SnMg22Te24 in #1
functional: r²SCAN+rVV10
volume: 33.6 Å³/atom

Li2B3C2N in #63
functional: DFT (r2SCAN)
net magnetic moment μ: 0.00 μB per atom

CuH2S2O8 in #14
functional: r²SCAN+U
volume: 11.2 Å³/atom

B4As3P in #215
functional: hybrid DFT (HSE06)
calculated smallest direct gap: 1.96 eV
calculated band gap including spin-orbit coupling: 1.76 eV
ρ_calc: 4.75 g/cm3
energy relative to the most stable decomposition products: 28 meV/atom

TcMoCsO7 in #36, (110) face
functional: r²SCAN+U+rVV10
remark: perhaps lowered by a distortion
surface formation energy: 0.38 J/m2

CuBaGeO in #139
functional: r²SCAN+rVV10
E_f: -1.34 eV atom⁻¹

TiTe4 in #124
functional: r²SCAN+rVV10
minimum swap energy ΔE_swap over pairs of unlike atoms: 3.58 eV

TaIrO4 in #15
functional: hybrid DFT (HSE06)
net magnetic moment μ: 0.00 μB per atom